DFT results

Calculations on Hf₂Pd₂GaBi (space group P4̄m2, No. 115) with r²SCAN (remark: doubtful: the gap is so narrow that the bands may be inverted) yield a hole eff. mass (directional harmonic avg.) of 0.584 mₑ.
Calculations on HfZr2Se6 (space group P-31c) with HLE17 yield a hole eff. mass (directional harmonic avg.) of 0.644 mₑ.
With SCAN+rVV10, we obtain for B₆As₅Sb (space group Cm, No. 8) (under biaxial strain of +2% in the (001) plane, other dimensions fixed) a hole eff. mass (directional harmonic avg.) of 0.243 mₑ.
Calculations on AlGaSSe₂ (space group Cm, No. 8) (Cm-type order, 57% pairs of dissimilar atoms) with r²SCAN yield a hole eff. mass (directional harmonic avg.) of 1.184 mₑ and an E − E(Cc ordering) of -1.039 meV per atom.